SevenNet-l3i5 (machine-learned potential) predicts that InAlO3 (C2/m) has a lowest ω_opt(Γ) (< 0 if imaginary) of 75.40 cm-1.
r2SCAN predicts that Ge3As4 (I-43d) (-1.6% biaxial strain in the (001) plane) has an energy relative to the unstrained structure of 1.786 meV per atom and an average in-plane normal stress (+ tensile, − compressive) of -0.840 GPa.